Simulation summary

| Compound | Functional | Remark | Result |
|---|---|---|---|
| ZrN(100)/1L TiS<sub>3</sub> contact | r2SCAN+rVV10 with HSE06 band edges | the sheet didn't stay whole; this method failed a lab check: a barrier's change between two contacts, against spectra | n-SBH 0.134 eV; p-SBH 0.982 eV |
| Fm-3m Pt(111) on Fm-3m ScB12(110) | r2SCAN+rVV10 | - | work of separation 4.75 J/m²; shortest interfacial contact distance 2.07 angstrom; contact potential 1.84 eV |
| Fm-3m LuS(100) on I4/mmm La2O2Te(102) | r2SCAN+rVV10 | - | shortest interfacial contact distance 2.14 angstrom; interface dipole (ID) 0.764 eV |
| Rh<sub>3</sub>Ti on a ZrO<sub>2</sub> substrate | r2SCAN | a learned potential made the glass; this method failed a lab check: effective work function on HfO₂ | EWF 4.52 eV |